a free-standing (100) film of 7 cation layers cut from antipolar orthorhombic (Pbca) ZrO2, indexed on a 10.1 × 5.3 × 5.1 Å cell, bare by r2SCAN+rVV10 (remark: not checked against measurements) -> mean d(M–O_2c) on the higher-E_vac face 2.05 Å, avg. O Bader charge (bound to 2 cations, higher-E_vac face) -1.27 e, mean d(M–O_3c) on the higher-E_vac face 2.12 Å, avg. O Bader charge (bound to 3 cations, higher-E_vac face) -1.34 e, mean d(M–O_4c) on the higher-E_vac face 2.26 Å, avg. O Bader charge (bound to 4 cations, higher-E_vac face) -1.36 e
self-supporting (100)-cut sheet of orthorhombic HfO2 (polar space group Pmn2_1, No. 31) made up of 7 layers of cations, hkl relative to a 3.4 Å × 5.1 Å × 3.8 Å cell, unpassivated by r2SCAN+rVV10 (remark: not checked against measurements; it may have no barrier to the lower form; only metastable) -> mean cation–O bond length for 2-coordinate O at the surface 2.01 Å, mean Bader charge of 2-coordinate oxygen at the surface -1.29 e, mean cation–O bond length for 3-coordinate O at the surface 2.14 Å, mean Bader charge of 3-coordinate oxygen at the surface -1.33 e
a free-standing (001) film of 6 cation layers cut from antipolar orthorhombic (Pbca) Hf0.5Zr0.5O2, indexed on a 10.0 × 5.2 × 5.1 Å cell, Hf and Zr in alternate planes, at +1.5% biaxial strain, bare by r2SCAN+rVV10 (remark: not checked against measurements) -> mean cation–O bond length for 2-coordinate O at the surface 1.97 Å, mean Bader charge of 2-coordinate oxygen at the surface -1.23 e, mean cation–O bond length for 3-coordinate O at the surface 2.14 Å, mean Bader charge of 3-coordinate oxygen at the surface -1.34 e, mean cation–O bond length for 4-coordinate O at the surface 2.25 Å, mean Bader charge of 4-coordinate oxygen at the surface -1.39 e